N(CH3)2* dissociation into CH3NCH2* and H* on Si-terminated NbSi2(10-12) with 5.9 preadsorbed N atoms per nm², in-plane cell area 1.53 nm² | harmonic transition-state theory on rev-vdW-DF2 (remark: this method missed its lab check on clean surfaces' barriers; the surface itself rearranges; the layer rearranges into a lower form than its reference; the layer has a lower arrangement that the search missed; the barrier may be too low, as DFT didn't follow the whole path) | log10 of the reverse reaction rate per site in s⁻¹ at unit coverages and 300 °C 2.9
reaction Rh(EtCp)(cod)* → Rh(cyclo[C(CHCH3)CHCHCHCH])(cod)* + H* on Rh(211), cod: 1,5-cyclooctadiene | harmonic transition-state theory on optB88-vdW//rev-vdW-DF2 (remark: the same calculation in rev-vdW-DF2 missed its lab check on barriers; a bond is so stretched that an adsorbate may be little more than its pieces; an adsorbate's ring lies on the surface, and has nearly left its metal) | log10 of the reverse reaction rate per site in s⁻¹ at unit coverages and 300 °C -2.3
reaction MoCp(CO)2(NO)* + H* → Mo(CO)2(NO)* + CpH* on Mo(111) | harmonic transition-state theory on RPBE//rev-vdW-DF2 (remark: the saddle is only one stage's, and another may be higher; DFT didn't follow the whole path) | log10 of the reverse reaction rate per site in s⁻¹ at unit coverages and 300 °C 2.1
Co(tmeda)Cl2(ads) + B(ads) → Co(tmeda)Cl(ads) + BCl(ads) on Co(0001), tmeda: tetramethylethylenediamine | harmonic transition-state theory on rev-vdW-DF2 (remark: this method missed its lab check on barriers; a pose with a barely broken bond is lower; the path may not begin at the reactant's pose; only an estimate, as no saddle converged; further bonds break past the saddle) | log10 of the reverse reaction rate per site in s⁻¹ at unit coverages and 300 °C 1.5